F/H-terminated GaN(101̄0) (one F per surface Ga, one H per surface N), etch step *NH + HBr(g) → Br (on 1 Ga) + *NH-H (HBr splitting its H-Br bond), cell area 0.99 nm²; r²SCAN+rVV10; N-H distance at the transition state (a bond that the reaction forms) 1.21 Å; scissile Br–H bond length in the transition structure 1.76 Å; lower bound on the imaginary frequency of the transition state 373 cm-1
low-cristobalite SiO₂(101) carrying 4.9 single (Q³) SiOH groups per 100 Å², reaction O-GaMe2* + NH2 → O-GaMe(CH2)* + NH3 (hydrogen abstraction by a radical; following O-H* + GaMe3 → O-GaMe2* + CH4; the grafted Ga is bonded to one O and one OH of the surface), cell area 1.63 nm²; r²SCAN+rVV10; TS bond length of the new N-H bond 1.32 Å; TS bond length of the scissile C-H bond 1.28 Å; lower bound on the imaginary frequency of the transition state 1338 cm-1
bare Mo(110), reaction pyrrole → NC4H4* + H* (by N-H scission), 1.12 nm² cell; r²SCAN+rVV10; d_TS(N–H) of the bond cleaved in the reaction 1.39 Å; lower bound on the imaginary frequency of the transition state 1432 cm-1
NH₂/NH₃-terminated AlN(0001), with NH₂ on 3/4 and NH₃ on 1/4 of the topmost Al atoms, reaction MoO2Br2 → MoO2Br2* (in which the surface's N-H bond parts), surface cell area 1.00 nm²; r²SCAN+rVV10 (remark: the polar slab has an unscreened field); d_TS(N–H) of the bond cleaved in the reaction 1.40 Å; lower bound on the imaginary frequency of the transition state 990 cm-1
clean (110) facet of W, reaction aniline → NHPh* + H* (by N-H scission), surface cell area 1.13 nm²; r²SCAN+rVV10; d_TS(N–H) of the bond cleaved in the reaction 1.38 Å; lower bound on the imaginary frequency of the transition state 1381 cm-1; ZPE(TS) − ZPE(separated reactants) -0.27 eV
bare β-Si3N4(10-10), etch step *NH + HF(g) → F (on 1 Si) + *NH-H (HF splitting its H-F bond; once the site has reacted with 1 HF), 1.32 nm² cell; r²SCAN+rVV10 (remark: the surface is metastable, as it has a lower form); N-H distance at the transition state (a bond that the reaction forms) 1.56 Å; scissile F–H bond length in the transition structure 1.00 Å; lower bound on the imaginary frequency of the transition state 453 cm-1
H-covered 4H-SiC(0001) with bilayer steps, reaction NH2(g) + H* → NH3(g) (abstraction by a radical) at a surface C atom at a step's edge, 2.62 nm² cell; r²SCAN+rVV10; transition-state interatomic distance of the N–H bond made in the reaction 1.36 Å; TS bond length of the C–H bond that is cleaved 1.27 Å; lower bound on the imaginary frequency of the transition state 1300 cm-1
clean (100) facet of Cu, reaction aniline → NHPh* + H* (by N-H scission), surface cell area 1.01 nm²; r²SCAN+rVV10; d_TS(N–H) of the bond cleaved in the reaction 1.69 Å; lower bound on the imaginary frequency of the transition state 777 cm-1; ZPE(TS) − ZPE(separated reactants) -0.25 eV
Co(0001) precovered with one monolayer of H in threefold fcc hollows, reaction aniline → NHPh* + H* (by N-H scission), surface cell area 0.84 nm²; r²SCAN+rVV10; d_TS(N–H) of the bond cleaved in the reaction 1.60 Å; lower bound on the imaginary frequency of the transition state 732 cm-1; ZPE(TS) − ZPE(separated reactants) -0.18 eV
bare Pt(111), reaction aniline → NHPh* + H* (by N-H scission), 1.07 nm² cell; r²SCAN+rVV10 (remark: its electronic state is in doubt); d_TS(N–H) of the bond cleaved in the reaction 1.55 Å; lower bound on the imaginary frequency of the transition state 854 cm-1; ZPE(TS) − ZPE(separated reactants) -0.20 eV
clean (111) facet of Ir, reaction aniline → NHPh* + H* (by N-H scission), surface cell area 1.02 nm²; r²SCAN+rVV10; d_TS(N–H) of the bond cleaved in the reaction 1.53 Å; lower bound on the imaginary frequency of the transition state 999 cm-1; ZPE(TS) − ZPE(separated reactants) -0.21 eV
bare cubic TaN(100), distorted, etch step *NH + HCl(g) → Cl (on 1 Ta) + *NH-H (HCl splitting its H-Cl bond; once the site has reacted with 1 HCl), 1.54 nm² supercell; r²SCAN+rVV10 (remark: the ideal slab's distortion is peculiar to this cell); r(N-H) at the TS, bond formed 1.52 Å; Cl-H separation at the saddle point (bond broken in the reaction) 1.43 Å; lower bound on the imaginary frequency of the transition state 448 cm-1